Computed values

crystal; system; method; remark; result
single Ir atom adsorbed on the Pt(111) surface at a biaxial tensile strain of 3%; -; RPBE; "the same calculation in r2SCAN+rVV10 missed its lab check on metal adatoms; the program warned about an electronic state; functionals disagree on its spin"; adatom binding energy relative to the free atom (negative = bound) -4.917 eV
thermal ALD of W on W(110) from WOF4, then HCOOH; doses: 10 Pa for 2 s then 100 Pa for 10 s, with 5 s purges; a mean-field microkinetic model on r2SCAN+rVV10//rev-vdW-DF2 (worse than guessing on published processes); "this model missed its lab check; saturation is unsure, as dense layers rebuild the surface; no growth of W, with solid WO2 favoured; that may be false, as this functional puts deposition too far uphill"; net W deposition per ALD cycle at 300 °C 0.00 atoms/nm²